Computed values

formula	symmetry	case	method	remark	result
ZrInSb<sub>2</sub>(010)	Amm2, orthorhombic	5.9 Å film	PBEsol	doubtful	density of states within about 0.2 eV of the Fermi level 0.643 states/eV per atom
RuRh<sub>2</sub>	I4/mmm, tetragonal	-	PBEsol	-	density of states within about 0.4 eV of the Fermi level 1.027 states/eV per atom